{"formula": "gaseous W(NH2)3⁻", "case": "anion of: triamidotungsten", "xc": "ωB97M-V//ωB97X-D3(BJ)", "2S+1 (ground state)": 3}
{"formula": "gaseous Rh(CO)3⁻", "case": "anion of: tricarbonylrhodium", "xc": "ωB97M-V//ωB97X-D3(BJ)", "2S+1 (ground state)": 1}
{"formula": "gaseous CH2NMe2⁻", "case": "anion of: dimethylaminomethyl radical", "xc": "ωB97M-V//ωB97X-D3(BJ)", "remark": "the ion is at best metastable", "2S+1 (ground state)": 1}
{"formula": "gaseous Cr(PF3)4", "xc": "ωB97M-V//PBE0-D3(BJ)", "ground-state 2S+1": 1}
{"formula": "gaseous PtCl4⁺", "case": "rearranged, cation of: platinum tetrachloride", "xc": "ωB97M-V//ωB97X-D3(BJ)", "remark": "a ground state's spin is unsure", "2S+1 (ground state)": 2}
{"formula": "gaseous Ge(CF3)⁻", "case": "anion of: (trifluoromethyl)germanium", "xc": "ωB97M-V//ωB97X-D3(BJ)", "2S+1 (ground state)": 3}
{"formula": "gaseous Mo(PF3)3⁺", "case": "cation of: tris(trifluorophosphine)molybdenum", "xc": "ωB97M-V//ωB97X-D3(BJ)", "2S+1 (ground state)": 2}
{"formula": "gaseous VCl3I⁻", "case": "anion of: trichloroiodovanadium", "xc": "ωB97M-V//ωB97X-D3(BJ)", "2S+1 (ground state)": 3}
{"formula": "gaseous MoF2Cl⁺", "case": "cation of: chlorodifluoromolybdenum", "xc": "ωB97M-V//ωB97X-D3(BJ)", "2S+1 (ground state)": 3}
{"formula": "gaseous Fe(acnac)2", "case": "acnac: 4-methylamino-3-penten-2-onato", "xc": "ωB97M-V//PBE0-D3(BJ)", "ground-state 2S+1": 5}
{"formula": "gaseous Ti(C6H6)2", "xc": "ωB97M-V//PBE0-D3(BJ)", "2S+1 of the ground state": 1}
{"formula": "gaseous Cu(OEt)⁺", "case": "cation of: ethoxocopper", "xc": "ωB97M-V//ωB97X-D3(BJ)", "2S+1 (ground state)": 2}
{"formula": "gaseous TaMe3", "case": "name: trimethyltantalum", "xc": "ωB97M-V//ωB97X-D3(BJ)", "remark": "a ground state's spin is unsure; spin-contaminated", "2S+1 (ground state)": 1}
{"formula": "gaseous Ag(iPr-amd)", "case": "iPr-amd: N,N'-diisopropylacetamidinato", "xc": "ωB97M-V//PBE0-D3(BJ)", "ground-state 2S+1": 1}
{"formula": "gaseous Mo(CO)5(PF3)", "xc": "ωB97M-V//PBE0-D3(BJ)", "ground-state 2S+1": 1}
{"formula": "gaseous Rh(O2CH)2⁻", "case": "anion of: bis(formato)rhodium", "xc": "ωB97M-V//ωB97X-D3(BJ)", "2S+1 (ground state)": 1}
{"formula": "gaseous Ir(dmamp)3", "case": "dmamp: 1-dimethylamino-2-methyl-2-propoxo", "xc": "ωB97M-V//PBE0-D3(BJ)", "ground-state 2S+1": 1}
{"formula": "gaseous Zr(SH)2⁺", "case": "cation of: bis(sulfanyl)zirconium", "xc": "ωB97M-V//ωB97X-D3(BJ)", "2S+1 (ground state)": 2}
{"formula": "gaseous Ir(PH3)⁺", "case": "cation of: (phosphine)iridium", "xc": "ωB97M-V//ωB97X-D3(BJ)", "2S+1 (ground state)": 3}
{"formula": "gaseous Al(MeCp)", "case": "name: (methylcyclopentadienyl)aluminium", "xc": "ωB97M-V//ωB97X-D3(BJ)", "2S+1 (ground state)": 1}
{"formula": "gaseous RuBr(CO)4⁺", "case": "cation of: bromotetracarbonylruthenium", "xc": "ωB97M-V//ωB97X-D3(BJ)", "2S+1 (ground state)": 1}
{"formula": "gaseous ZrI2⁻", "case": "anion of: zirconium diiodide", "xc": "ωB97M-V//ωB97X-D3(BJ)", "remark": "a ground state's spin is unsure", "2S+1 (ground state)": 2}
{"formula": "gaseous NiCl2(NH2Me)", "xc": "ωB97M-V//PBE0-D3(BJ)", "ground-state 2S+1": 3}
{"formula": "gaseous Mo(CH3)Cl3", "xc": "ωB97M-V//ωB97X-D3(BJ)", "multiplicity of the electronic ground state": 3}
{"formula": "gaseous In(NEtMe)2⁺", "case": "cation of: bis(ethylmethylamido)indium", "xc": "ωB97M-V//ωB97X-D3(BJ)", "remark": "the ion is at best metastable", "2S+1 (ground state)": 1}
{"formula": "gaseous IrCp(PMe3)⁺", "case": "cation of: (cyclopentadienyl)(trimethylphosphine)iridium", "xc": "ωB97M-V//ωB97X-D3(BJ)", "2S+1 (ground state)": 2}
{"formula": "gaseous Rh(acac)(cod)⁺", "case": "cation of: (acetylacetonato)(1,5-cyclooctadiene)rhodium", "xc": "ωB97M-V//ωB97X-D3(BJ)", "2S+1 (ground state)": 2}
{"formula": "gaseous IrH(CO)", "case": "name: carbonylhydridoiridium", "xc": "ωB97M-V//ωB97X-D3(BJ)", "2S+1 (ground state)": 1}
{"formula": "gaseous InCl(NMe3)", "case": "name: chloro(trimethylamine)indium", "xc": "ωB97M-V//ωB97X-D3(BJ)", "2S+1 (ground state)": 1}
{"formula": "gaseous ZrCpBr2⁺", "case": "cation of: dibromo(cyclopentadienyl)zirconium", "xc": "ωB97M-V//ωB97X-D3(BJ)", "2S+1 (ground state)": 1}
{"formula": "gaseous Co(MeCp)(C4H6)", "case": "C4H6: butadiene", "xc": "ωB97M-V//PBE0-D3(BJ)", "ground-state 2S+1": 1}
{"formula": "gaseous WI5⁺", "case": "cation of: tungsten pentaiodide", "xc": "ωB97M-V//ωB97X-D3(BJ)", "remark": "a ground state's spin is unsure; the ion may have a lower form", "2S+1 (ground state)": 1}